First-principles data

formula; theory; specific surface energy [J/m^2]
(112) V5SiB2 T2 phase surface; r²SCAN; 3.47